Calculated properties

| Compound | Space group | System | Functional | G (small strain) [GPa] |
|---|---|---|---|---|
| cubic RhSi | P213 | B20 structure, (001)[110] slip system sheared, remaining stresses relaxed | DFT-r2SCAN | 103 |
| BAs | F-43m | in shear on (111) along [1-10], other stresses relaxed | DFT-r2SCAN | 123 |
| orthorhombic Mo2C | Pbcn | isotypic with ζ-Fe2N, a < c < b, shear on (100) toward [001], fully relaxed except for the applied shear | DFT-r2SCAN | 177 |
| cubic AlAs | F-43m | fully relaxed (110)[1-10] shear deformation | DFT-r2SCAN | 31 |